{"compound": "amorphous InGaZnO4 (a-InGaZnO4)", "system": "Ga atom (bonded to 5 O; 3.55 Å from the defect) at an O vacancy with one H 2.3 Å away (charge +1; as H on metal; the missing O was bonded to 1 In, 1 Ga and 2 Zn; the metals nearest to the vacant site are Ga at 2.0 Å, Zn at 2.2 Å, Zn at 2.4 Å, In at 3.0 Å and Ga at 3.1 Å)", "method": "DFT (r2SCAN)", "remark": "such values missed their lab check; a learned potential made the glass", "⁷¹Ga C_Q [MHz]": -25.6, "asymmetry η_Q of the quadrupole coupling tensor": 0.25}
{"compound": "amorphous In-Ga-Zn oxide (In:Ga:Zn = 1:4:1)", "system": "Ga atom (bonded to 4 O; 3.32 Å from the defect) at interstitial H (charge -1; as a hydroxyl; nearest metals Zn at 2.7 Å, In at 2.7 Å, In at 3.1 Å, Zn at 3.2 Å and Ga at 3.3 Å)", "method": "LAK on r2SCAN geometries", "remark": "such values missed their lab check; a learned potential made the glass; metals trap two of the electrons, and in HSE06 such forms are almost never as stable as charge +1", "⁷¹Ga C_Q [MHz]": 22.5}
{"compound": "a-GaZnO (Ga:Zn = 1:1)", "system": "Ga atom (bonded to 4 O; 2.36 Å from the defect) at an O vacancy holding two H (charge +2; as one H on metal and a hydroxyl; the missing O was bonded to 2 Ga and 1 Zn; nearest metals Zn at 1.7 Å, Ga at 1.8 Å, Ga at 3.0 Å, Ga at 3.1 Å and Ga at 3.6 Å)", "method": "DFT (r2SCAN)", "remark": "such values missed their lab check; a learned potential made the glass; includes a lasting rearrangement of the glass", "⁷¹Ga C_Q [MHz]": 18.3, "asymmetry η_Q of the quadrupole coupling tensor": 0.47}
{"compound": "a-GaZnO (Ga:Zn = 5:1)", "system": "Ga atom (bonded to 5 O; 3.07 Å from the defect) at an O vacancy (charge 0; the missing O was bonded to 3 Ga; nearest metals Ga at 1.5 Å, Ga at 1.6 Å, Ga at 2.8 Å, Ga at 3.1 Å and Ga at 3.7 Å)", "method": "LAK on r2SCAN geometries", "remark": "such values missed their lab check; a learned potential made the glass", "⁷¹Ga C_Q [MHz]": 12.4}